According to r2SCAN+rVV10, Cs3La2PuSe6 in #12 has an electron density-of-states effective mass of 13 m0, a conduction band effective density of states Nc at 300 K of 1.2e+21 cm^-3, an energy offset of the next same-spin conduction band of 0.00 eV, an opposite-spin CB edge relative to the overall CB minimum of 0.50 eV, a density-of-states mass md* for holes of 16 m0 and a valence-band effective DOS at 300 K of 1.6e+21 cm^-3.
At the r2SCAN+U level, K2TlUBr6 in #12 shows a magnetic polarization J of 0.087 T.
At the r2SCAN meta-GGA level, YNi2Zn in #194 shows an interband ε2 at 0.5 eV of 107, an interband ε2 at 0.75 eV of 48, an interband ε2 at 1 eV of 24, an interband ε2 at 1.25 eV of 19, an interband ε2 at 1.5 eV of 18 and an interband ε2 at 2 eV of 18.
At the r2SCAN meta-GGA level, SrPd3Te in #107 shows a ⟨q_Bader⟩(Sr) of 1.45 e, a ⟨q_Bader⟩(Pd) of -0.43 e and a ⟨q_Bader⟩(Te) of -0.16 e.
At the r2SCAN meta-GGA level, Sc4Mg3Ni in #123 shows a net magnetization of 0.00 Bohr magnetons per atom.
According to r2SCAN+rVV10, Cs3CeY2Te6 in #12 has a net magnetization of 0.08 Bohr magnetons per atom.
According to r2SCAN+rVV10, LaAg2SnSe4 in #10 has an atomic volume of 24.3 Å^3/atom.
According to r2SCAN+rVV10, Rb2ThSnTe4 in #10 has a ⟨q_Bader⟩(Rb) of 0.78 e, a ⟨q_Bader⟩(Th) of 2.05 e, a ⟨q_Bader⟩(Sn) of 0.78 e and a ⟨q_Bader⟩(Te) of -1.09 e.
According to r2SCAN meta-GGA, lanthanum dicarbide in #15 has an optical dielectric constant (real part, 633 nm) of -4.9 and an absorptive part ε2 of the complex permittivity for 633 nm light of 2.5.
According to r2SCAN meta-GGA, Sc6AuAl3 in #11 has a D(EF) of 0.65 per eV per atom.
At the r2SCAN+rVV10 level, CaBi3 in #2 shows a D(EF) of 0.29 per eV per atom.
According to r2SCAN meta-GGA, Ni7Pt3 in #12 has a D(EF) of 1.12 per eV per atom.
At the r2SCAN meta-GGA level, YMgNi in #189 shows a volume-normalized absorption cross section of a small nanosphere in water (400–700 nm) of 19 μm²/μm³ and a volume-normalized absorption cross section of a small nanosphere in water (700–1350 nm) of 5.6 μm²/μm³.
According to r2SCAN meta-GGA, Pd5Pt5Au2 in P-1 has an atomic volume of 15.5 Å^3/atom.
According to r2SCAN meta-GGA, Ta4Pd2N in #227 has an atomic volume of 15.0 Å^3/atom.
At the r2SCAN+rVV10 level, Ba3GeS5 in I4/mcm shows an electron effective mass in the ab plane of 0.58 m0 and an electron effective mass me* along the c direction of 0.68 m0.
At the r2SCAN with spin–orbit coupling level, C6H4N2O7 in #4 shows a VB spin splitting of 0.00 meV and a spin-orbit-induced spin splitting in the conduction band of 0.00 meV.
According to r2SCAN meta-GGA, Sc10Ge3Sb3 in #189 has a B0 of 85 GPa.
According to r2SCAN+U, CuFeF5 in #2 has a VB1–VB2 splitting in the spin channel of the VBM of 0.20 eV.
At the r2SCAN+rVV10 level, C8H8BrNO2 in #14 shows a N 2p electron count per atom (filled states) of 3.5, a mean energy of the filled nitrogen 2p states measured from the valence band edge of -3.02 eV, a Br 4p electron count per atom (filled states) of 5.0 and a mean energy of the filled bromine 4p states measured from the valence band edge of -2.04 eV.
At the r2SCAN meta-GGA level, La2Pd3Zn4In in P-4m2 shows a B0 of 91 GPa.
At the r2SCAN+rVV10 level, PdGeTe4 in #10 shows a plasma frequency of 5.56 eV, an rms band velocity at the Fermi level of 8.74 ×10⁵ m/s, a ρ0λ product of 14.5 ×10⁻¹⁶ Ω m², a lowest free-carrier plasma energy of 5.29 eV, a largest principal plasma frequency of 6.03 eV and a ρ0λ along the best axis of 12.5 ×10⁻¹⁶ Ω m².
At the r2SCAN+rVV10 shifted to the HSE06 gap level, KHgI3·H2O in #33 shows a n (E ∥ a, λ = 589 nm) of 2.10, a nb(589 nm) of 2.24 and a refractive index along the c axis at 589 nm of 2.17.
According to r2SCAN meta-GGA, V4WCr5 in #123 has a shear modulus μ of 75.5 GPa, a Young's modulus E of 196 GPa, a Poisson coefficient of 0.30, a ρ_calc of 8.36 g/cm3, a bulk modulus (K) of 162 GPa and a universal anisotropy of 0.95.